Computed values

crystal & symmetry & theory & result \\
\hline
RbInTe & P63mc & r2SCAN+rVV10 & density 4.51 g/cc; energy above the lowest-energy combination of other phases 130 meV/atom; cohesive energy Ec 2.70 eV/atom \\
CeIrCu & Imma & DFT (r2SCAN) & shear modulus 49 GPa; Young's modulus of elasticity 133 GPa \\